compound & symmetry & system & functional & remark & result \\
\hline
vanadium telluride (VTe$_5$) & Cmcm, no. 63 & - & r²SCAN+rVV10 & only rough, in a semimetal & ratio of the two largest principal plasma energies (smaller/larger) 0.96 \\
magnesium indium sulfide (MgIn$_2$S$_4$) & Fd$\bar{3}$m, no. 227 & (100) slab & r²SCAN & - & IP 6.2 eV \\
magnesium bismuth antimonide (Mg$_3$BiSb) & P3m1, no. 156 & - & r²SCAN & - & cell volume per atom 27 Å3/atom \\
Ag$_2$BaGeS$_4$ & I222, no. 23 & temperature: 300 & Boltzmann equation in the hybrid HSE06 & - & average phonon linewidth-to-frequency ratio at 300 K from the Boltzmann transport equation with HSE06 8.29 % \\